Calculated properties

With r2SCAN meta-GGA, we obtain for perovskite barium zirconium sulfide a volume per atom of 25.1 A^3/atom.
Calculations on FeNi2P2 (P-4m2, #115) (compare: mixture) with RPBE yield a V0 (RPBE) of 12.26 A^3/atom and a RPBE formation energy of -0.412 eV atom⁻¹.
Calculations on Ba2TiOF6 (Cc, #9) with GGA-PBEsol yield a magnetic moment per atom of 0.00 μB per atom.
Calculations on TiO(SO4) (titanyl sulfate) (P21/c, #14) with HSE06 hybrid DFT yield a theoretical bandgap of 4.84 eV.
Calculations on Na2MgH4 (Fd-3m, #227) with r2SCAN meta-GGA yield a magnetic moment per atom of 0.00 μB per atom.
Calculations on YTiNbO6 (Cm, #8) with r2SCAN meta-GGA yield a magnetic moment per atom of 0.00 μB per atom.
With r2SCAN+rVV10, we obtain for Bi6O4S5 (I4/mmm) (remark: or more) an electron effective mass in the heaviest direction of 50 m_0 and a highest hole effective mass in any crystal direction of 50 m_0.
Calculations on BaCaTl (I4mm, #107) (wavelength: 532, thickness: 10) with GGA-PBEsol yield a CIE 1976 a,b chroma of 5, a solar absorptance of a flat surface of 37 %, a visible light transmittance of a film 10 nm thick of 40 %, a width of the hyperbolic energy window of 0.00 eV and a reflectivity difference ΔR between polarisations at λ = 532 nm of 1 points.